Compound	Symmetry	System	Method	Remark	Result
ordered W0.5Mo0.5Se0.75Te1.25	P3m1	neutral W-on-Mo antisite (site 1 of 2), 36 atoms per supercell, pure elements as reference	r²SCAN+rVV10	-	E_f 0.54 eV
CoGa2	P4/mmm	-	PET-OMat-S (machine-learned potential)	-	E_f -0.27 eV per atom
P2WO8	P-3m1	2D slab, 1-layer	DFT (r2SCAN)	-	IP 10.07 eV
ordered Mg0.375Cd0.25Zn0.375O	Cm	neutral Zn vacancy (site 3 of 3), periodic cell with 32 atoms	DFT-LDA	-	net μ_spin per cell 0.000 μ_B; maximum spin magnetic moment on a single atom 0.000 μ_B
Mg3MoO6	R3	Sb-on-Mg substitution (site 1 of 3), 1 in every 21 substituted	hybrid DFT (HSE06)	doubtful: it includes the strain energy of another functional's geometry	substitutional energy 3.74 eV
At	Cmce	2D slab, layer count 3	HSE06+D3	-	calculated energy gap 1.39 eV
Mg2Pd3As2	C2/m	-	DFT (PBEsol)	-	bulk modulus K 102 GPa
Pt3Ni4	R-3m	-	SOGGA	-	density of states N(E) averaged over approximately EF ± 0.4 eV 1.508 states/eV per atom; spin polarization near the Fermi level -46.44 %; maximum spin magnetic moment on a single atom 0.688 μ_B
Cd7STe6	R3m	neutral Te vacancy (site 3 of 6), 42 atoms per supercell, pure elements as reference	hybrid DFT (HSE06)	doubtful: it includes the strain energy of another functional's geometry	E_f 2.79 eV
Ge2O3	-	2D slab	GAM	-	IP 5.74 eV
BiSbSe2Cl2	Pm	-	r²SCAN+D3(BJ)	-	shear modulus (VRH average) 9.64 GPa; modulus of elasticity (Hill average) 24.85 GPa; mixing energy relative to SbSeCl and BiSeCl in the P21/m structure 1.135 meV/atom; Poisson's ratio (Hill) 0.288
MgVO3	Cmcm	Ga substituting for Mg, 1 in 6	DFT-LDA	doubtful: the moment doesn't fit the electron count, so bands are partly filled on this k-mesh	net μ_spin per cell 6.479 μ_B; maximum spin magnetic moment on a single atom 1.410 μ_B
ScSbO4	P21/c	-	r²SCAN+D3(BJ)	-	average volume per atom 11.7 Å^3/atom
TaMo	Pmmm	-	DFT (PBEsol)	-	E_f -0.16 eV per atom
(101)-oriented ZrNi2Ge3 surface	I4/mmm	7.7 Å thick	DFT-LDA	-	density of states N(E) averaged over approximately EF ± 0.2 eV 0.659 states/eV per atom
ordered Mg0.5Cd0.25Zn0.25O	Pm	neutral Mg vacancy (site 1 of 4), 32 atoms per supercell, pure elements as reference	r²SCAN+D3(BJ)	doubtful: it includes the strain energy of another functional's geometry	E_f 8.77 eV